PBEsol run on ordered In0.5Al0.5P (space group P3m1) finished: cell length a = 4.001 Å, lattice parameter c = 6.580 Å
PBEsol run on NbSi6W2 (space group C222) finished: cell length a = 4.671 Å, length of lattice vector b = 8.036 Å, lattice parameter c = 6.534 Å
PBE run on TaW2 (space group Fmmm), -1.2% biaxial epitaxial strain on (001), i.e. {110} referred to the cubic parent cell finished: cell length a = 3.177 Å, length of lattice vector b = 4.519 Å, lattice parameter c = 13.78 Å
PBE+D3(BJ) run on MoS2TaTe2 (space group P-6m2), bromine-on-tellurium substitution, 1 of 8 replaced finished: cell length a = 3.313 Å, lattice parameter c = 13.17 Å, average bond length at the dopant site (3 nearest neighbors) = 2.626 Å, volumetric strain based on volume per atom = 1.263 %